DFT results

Formula; Functional; Remark; Schottky barrier to the conduction band [eV]; Schottky barrier to the valence band [eV]
Im-3m Mo(110) on R-3m RbNdO2(10-14), lattice match 2; r2SCAN+rVV10 with HSE06 band edges; "this method failed a lab check: a barrier's change between two metals on one substrate; 4f levels left out"; 0.965; 3.82